Calculated properties

monoclinic Sc4BiPSe2 (P2/m) by r2SCAN meta-GGA → colour parameter L* 65, color coordinate a* 0.00, CIE b* 0.00, CIE 1976 a,b chroma 0.00